First-principles data

* CoCrO4, sheet: DFT-PBEsol mean nearest-neighbor separation 1.870 Å, out-of-plane distance between the outermost atoms 1.924 Å, lattice constant a 2.808 Å, length of lattice vector b 4.844 Å, average Co-site bond length (6 nearest neighbors) 1.868 Å
* ZnGa2S4 (I-4), on the lattice of CdGa2S4: DFT-PBE mean nearest-neighbor separation 2.355 Å, average Zn-site bond length (4 nearest neighbors) 2.423 Å